Simulation summary

1. a-InGaZnO4 obtained at a quenching rate of 3 K ps⁻¹, Zn atom (bonded to 4 O; 3.34 Å from the defect) at an O vacancy holding two H (charge 0; as two H on metals; the missing O was bonded to 3 In and 1 Zn; nearest metals Zn at 1.9 Å, In at 2.2 Å, In at 2.2 Å, In at 2.3 Å and Ga at 3.1 Å): r²SCAN (remark: not checked against measurements; a learned potential made the glass; with the core hole its sign may differ) Zn 1s binding energy shift in the initial-state approximation, relative to the Zn mean in the pristine film 0.18 eV, initial-state ΔBE(Zn 1s) vs. the same atom without the defect 0.00 eV